First-principles data

1. Au$_6$AgBi$_5$In$_4$ in #69: HISS (remark: doubtful: the cell and its end members may not have kept one structure) mixing energy relative to Au$_3$Ag$_3$In$_2$ and Au$_3$Bi$_3$In$_2$ in the Pmmm structure 22.49 meV atom⁻¹